First-principles data

Crystal & Space group & Method & a-axis resistivity at 300 K [uOhm cm] & ρ$_{b}$(300 K) [uOhm cm] & Resistivity ρ$_{c}$ at T = 300 K [uOhm cm] \\
\hline
ordered ScSe$_{0.75}$S$_{0.25}$ & Cmmm & r²SCAN & 84 & 61 & 47 \\